The (001) surface of yttrium germanide YGe [I4₁/amd] (d_slab = 21.3 Å) was studied in r2SCAN+rVV10, where its theoretical bandgap energy equals 0.00 eV. As measured, bulk YGe (Cmcm) has a band gap of 0 eV (metallic, no gap).
Within PBEsol, L12 FePd₃(311) surface (d_slab = 3.5 Å) is found to have a WF of 4.69 eV.
ordered Mg₀.₂₅Cd₀.₇₅Te [P-43m] was studied in SCAN, where its E_form equals -0.61 eV per atom.
Within LDA, ordered SnS₀.₂Se₀.₈(110) surface [C2/m] (d_slab = 7.9 Å) is found to have a theoretical bandgap energy of 0.62 eV.
Within PBEsol, ZrW2 [P63/mmc] is found to have a bulk modulus of 225 GPa.
Within vdW-DF3-opt1, the tin sulfide Sn₄S₅ [I4/m] is found to have an average DOS within approximately ±0.2 eV of the Fermi level of 0.413 states/eV per atom.
Within r2SCAN, Va_Mo[0] (site 4 of 7) in Ta₂Mo₁₃ intermetallic [P-1] (supercell size: 30 atoms) is found to have an average outward relaxation of the first-neighbor shell around the defect of -0.008 Å and a maximum host-atom displacement of 0.038 Å.
WMoSSe3 [P2/m] was studied in HSE06+D3(BJ), where its theoretical largest energy gap near the Fermi level equals 1.079 eV and its theoretical energy separation between the highest filled and lowest empty states equals 1.079 eV.
Within MS-B86bl, Hf2Rh [Fd-3m] is found to have an average DOS within approximately ±0.4 eV of the Fermi level of 0.875 states/eV per atom.
Within r2SCAN, Zn_Cu (next to 8 Cu) in Pd₃Cu₄ intermetallic [R-3] (1-in-16 replacement) is found to have a lattice parameter a of 11.10 Å, a cell length c of 5.148 Å, an average nearest-neighbor distance at the 8-coordinate dopant site of 2.550 Å and a per-atom volume change ΔV/V0 of 0.380 %.
Within r2SCAN, Bi_Ge (next to 4 Si) in ordered Sn₀.₂₅Si₀.₂₅Ge₀.₅ [P-4m2] (1-in-16 replacement) is found to have a theoretical energy separation between the highest filled and lowest empty states of 0.000 eV.
Within PET-OMAD-S+D3(BJ) (machine-learned potential), a two-dimensional (2D) nanosheet of hafnium platinum selenide Hf₃PtSe₈ [C2/m] (2 monolayers) is found to have a cleavage energy Ecl of 0.72 J m⁻².